Computed values

Formula	Symmetry	System	Theory	Result
Be19CrO20	P42/mmc	-	a learned potential, harmonic, on a structure that the potential relaxed and DFT didn't	lowest zone-center optical phonon frequency (MLIP, imaginary shown as negative) 33 cm⁻¹; highest zone-centre mode wavenumber from an ML force field neglecting LO/TO splitting 1161 cm⁻¹; minimum phonon frequency over cell-doubling q-points with a machine-learned interatomic potential (negative values denote imaginary frequencies) -174 cm⁻¹; MLIP minimum phonon frequency ω_min (negative if imaginary, otherwise 0) -174 cm⁻¹; phonon ω_max (MLIP) 1161 cm⁻¹
Pr3HfAs2F7	P63/mmc	-	a learned potential, harmonic, on a structure that the potential relaxed and DFT didn't	lowest zone-center optical phonon frequency (MLIP, imaginary shown as negative) 25 cm⁻¹; highest zone-centre mode wavenumber from an ML force field neglecting LO/TO splitting 473 cm⁻¹; minimum phonon frequency over cell-doubling q-points with a machine-learned interatomic potential (negative values denote imaginary frequencies) -29 cm⁻¹; MLIP minimum phonon frequency ω_min (negative if imaginary, otherwise 0) -29 cm⁻¹; phonon ω_max (MLIP) 481 cm⁻¹
TiSnF₆	C2	-	a learned potential, harmonic, on a structure that the potential relaxed and DFT didn't	lowest zone-center optical phonon frequency (MLIP, imaginary shown as negative) -25 cm⁻¹; highest zone-centre mode wavenumber from an ML force field neglecting LO/TO splitting 643 cm⁻¹; minimum phonon frequency over cell-doubling q-points with a machine-learned interatomic potential (negative values denote imaginary frequencies) -61 cm⁻¹; MLIP minimum phonon frequency ω_min (negative if imaginary, otherwise 0) -61 cm⁻¹; phonon ω_max (MLIP) 740 cm⁻¹
Li₂PdH₆	Fm3̄m	element: Li	a learned potential, harmonic, on a structure that the potential relaxed and DFT didn't	lowest zone-center optical phonon frequency (MLIP, imaginary shown as negative) 120 cm⁻¹; highest zone-centre mode wavenumber from an ML force field neglecting LO/TO splitting 2070 cm⁻¹; minimum phonon frequency over cell-doubling q-points with a machine-learned interatomic potential (negative values denote imaginary frequencies) 74 cm⁻¹; MLIP minimum phonon frequency ω_min (negative if imaginary, otherwise 0) 0 cm⁻¹; phonon ω_max (MLIP) 2083 cm⁻¹; first moment of the normalised phonon DOS from a machine-learned potential 793 cm⁻¹
As₂O₅	C2/c	-	a learned potential, harmonic, on a structure that the potential relaxed and DFT didn't	lowest zone-center optical phonon frequency (MLIP, imaginary shown as negative) 104 cm⁻¹; highest zone-centre mode wavenumber from an ML force field neglecting LO/TO splitting 992 cm⁻¹; minimum phonon frequency over cell-doubling q-points with a machine-learned interatomic potential (negative values denote imaginary frequencies) 78 cm⁻¹; MLIP minimum phonon frequency ω_min (negative if imaginary, otherwise 0) 0 cm⁻¹; phonon ω_max (MLIP) 1041 cm⁻¹; first moment of the normalised phonon DOS from a machine-learned potential 469 cm⁻¹
Ba2LaAl2TiB2O11F	Amm2	-	a learned potential, harmonic, on a structure that the potential relaxed and DFT didn't	lowest zone-center optical phonon frequency (MLIP, imaginary shown as negative) -51 cm⁻¹; highest zone-centre mode wavenumber from an ML force field neglecting LO/TO splitting 1454 cm⁻¹; minimum phonon frequency over cell-doubling q-points with a machine-learned interatomic potential (negative values denote imaginary frequencies) -123 cm⁻¹; MLIP minimum phonon frequency ω_min (negative if imaginary, otherwise 0) -123 cm⁻¹; phonon ω_max (MLIP) 1468 cm⁻¹
ordered Na₀.₅Li₀.₅C	P4/nmm	-	a learned potential, harmonic, on a structure that the potential relaxed and DFT didn't	lowest zone-center optical phonon frequency (MLIP, imaginary shown as negative) -99 cm⁻¹; highest zone-centre mode wavenumber from an ML force field neglecting LO/TO splitting 1902 cm⁻¹; minimum phonon frequency over cell-doubling q-points with a machine-learned interatomic potential (negative values denote imaginary frequencies) -115 cm⁻¹; MLIP minimum phonon frequency ω_min (negative if imaginary, otherwise 0) -115 cm⁻¹; phonon ω_max (MLIP) 1903 cm⁻¹
Al5Ge3	Cmcm	-	a learned potential, harmonic, on a structure that the potential relaxed and DFT didn't	lowest zone-center optical phonon frequency (MLIP, imaginary shown as negative) 37 cm⁻¹; highest zone-centre mode wavenumber from an ML force field neglecting LO/TO splitting 333 cm⁻¹; minimum phonon frequency over cell-doubling q-points with a machine-learned interatomic potential (negative values denote imaginary frequencies) 16 cm⁻¹; MLIP minimum phonon frequency ω_min (negative if imaginary, otherwise 0) 0 cm⁻¹; phonon ω_max (MLIP) 336 cm⁻¹; first moment of the normalised phonon DOS from a machine-learned potential 194 cm⁻¹